Calculations on the reaction Ru(acac)3* → Ru(CH3C(O)CHC(CH2)O)(acac)2* + H* on Ru(10-15) (acac: acetylacetonate) with rev-vdW-DF2 (remark: this method missed its lab check) yield an activation barrier from the adsorbed reactant of 0.45 eV and an energy of the transition state relative to the gas-phase reactant of -5.15 eV.